formula  system  functional  remark  vertical photoionization energy (electron release from charge 0) [eV]
monoclinic HfO2  Ir(i) center, net magnetization 0 μB (q = +1), 1 μB (q = 0)  r2SCAN  one charge is never the lowest (negative U); such energies were too low in their lab check  2.42